- spinel ZnSc2Se4, carriers: electrons, level: amset, length: 16, thickness: 5, oxide: 1, gates: 2, supply: 0.7, off: -8: DEVSIM, from AMSET on r²SCAN's bands (remark: with a gap too narrow to bar tunnelling) NMOS drive current 938 μA/μm